First-principles data

2H-WSe2 (P63/mmc), Ge substituting for W, 1 in 18
functional: r2SCAN+D3(BJ)
substitution energy: 4.15 eV

CdGa₄Sb₄Se (No. 8)
functional: r2SCAN
lattice constant a: 7.511 Å
lattice constant b: 4.336 Å
lattice constant c: 17.89 Å